Computed values

SrZn2GaSi (I4mm) by GGA-PBEsol → D(E) averaged from about 0.2 eV below to about 0.2 eV above EF 0.239 states/eV per atom, Hill-averaged shear modulus GH 50.33 GPa, Hill Young's modulus EH 121.1 GPa, C11 126.2 GPa, C12 31.83 GPa, C13 40.95 GPa
Zr2AgAuZn2 (P-6m2), at 2.5 GPa by HSE → D(E) averaged from about 0.2 eV below to about 0.2 eV above EF 0.533 states/eV per atom
MgCu2Sn2 (C2/m) by AM05 → D(E) averaged from about 0.2 eV below to about 0.2 eV above EF 0.298 states/eV per atom
NbTa2Mo5 (I4/mmm) by GGA-PBEsol → D(E) averaged from about 0.2 eV below to about 0.2 eV above EF 0.498 states/eV per atom
InAl (Pmmn) by GGA-PBEsol (remark: doubtful) → D(E) averaged from about 0.2 eV below to about 0.2 eV above EF 0.439 states/eV per atom, mean carrier speed at the Fermi energy 9.423 10⁵ m/s
NiCuTe (F-43m), 5 GPa by LDA+SOC → D(E) averaged from about 0.2 eV below to about 0.2 eV above EF 0.491 states/eV per atom, mean carrier speed at the Fermi energy 6.088 10⁵ m/s
Ta2NbWRu2 (Cmmm), ε_[001] = -3%, uniaxial by r2SCAN-L → D(E) averaged from about 0.2 eV below to about 0.2 eV above EF 0.685 states/eV per atom
PtZn2Al (P6_3/mmc) by LDA → D(E) averaged from about 0.2 eV below to about 0.2 eV above EF 0.218 states/eV per atom
HfZrNi4B4 (Cmmm) by optB88-vdW → D(E) averaged from about 0.2 eV below to about 0.2 eV above EF 0.552 states/eV per atom
Y2CuAgSn (Amm2) by WC → D(E) averaged from about 0.2 eV below to about 0.2 eV above EF 0.726 states/eV per atom
TaCu2Al (P4/mmm) by HSE → D(E) averaged from about 0.2 eV below to about 0.2 eV above EF 0.462 states/eV per atom, mean carrier speed at the Fermi energy 4.506 10⁵ m/s
In2Al2PSb3 (R3m), under biaxial strain of -1% in the (0001) plane by HSE → D(E) averaged from about 0.2 eV below to about 0.2 eV above EF 0.025 states/eV per atom, strain energy 2.099 meV atom⁻¹, mean in-plane stress σ∥ (positive = tensile) -1.145 GPa